- triclinic Zr2Sn3S5Se5 (space group P1), P_S (site 1 of 5), 1/10 substitution: r2SCAN+D3(BJ) substitution energy 2.19 eV